First-principles data

Crystal	Space group	Method	Remark	Electron effective mass [electron masses]
C3 Ge1 Si1	Cm	r²SCAN	-	0.49
CdZn3Te3Se	Pmm2	MS0	-	0.10
Cs1 Rb1 S1	R-3m	r²SCAN	-	0.36
Hg1 S2 Sn1	P3m1	PBEsol	doubtful: the gap is so narrow that the bands may be inverted	0.42